formula; space group; functional; atomic volume [Å^3/atom]
HfSnS4; P2/m; optB88-vdW; 22.9